Within r²SCAN+rVV10, a free-standing HfO$_2$ slab (parent phase: monoclinic P21/c, orientation: (111), cation layers: 5) (surface loading of 5 H$_2$O for every 49 Å² of each face) (remark: not checked against measurements) is found to have an ECN of cation layer 1 from each surface, averaged over the two sides of 6.8, an ECN of cation layer 2 from each surface, averaged over the two sides of 6.7 and an ECN of cation layer 3 from each surface, averaged over the two sides of 6.8.

a freestanding (111)-oriented ZrO$_2$ thin film 10 cation layers thick, cut from the ferroelectric orthorhombic Pca2_1 phase (c as polar axis, positive polar surface functionalized with OH⁻ and negative one with H⁺, areal density 1 per 46 Å² each) was studied in r²SCAN+rVV10 (remark: not checked against measurements), where its layer-resolved ECoN, cation layer 1 from the positive (P+) polar surface equals 6.0, its layer-resolved ECoN, cation layer 2 from the positive (P+) polar surface equals 6.7, its layer-resolved ECoN, cation layer 3 from the positive (P+) polar surface equals 6.8, its layer-resolved ECoN, cation layer 4 from the positive (P+) polar surface equals 6.8, its layer-resolved ECoN, cation layer 5 from the positive (P+) polar surface equals 6.8 and its layer-resolved ECoN, cation layer 6 from the positive (P+) polar surface equals 6.8.

Within r²SCAN+rVV10, a free-standing (011) film of 8 cation layers cut from polar orthorhombic (Pca21) Hf0.5Zr0.5O2 (polar axis c, Hf and Zr in alternate planes, with 1 × (O replaced by 2 Cl) on each face per 37 Å² cell, faces named by its polarization as cut) (remark: not checked against measurements; the film left that phase as it relaxed, and what it became depends on the search) is found to have a layer-resolved ECoN, cation layer 1 from the positive (P+) polar surface of 5.8, a layer-resolved ECoN, cation layer 2 from the positive (P+) polar surface of 6.9, a layer-resolved ECoN, cation layer 3 from the positive (P+) polar surface of 6.4, a layer-resolved ECoN, cation layer 4 from the positive (P+) polar surface of 6.4, a layer-resolved ECoN, cation layer 5 from the positive (P+) polar surface of 6.4 and a layer-resolved ECoN, cation layer 6 from the positive (P+) polar surface of 6.4.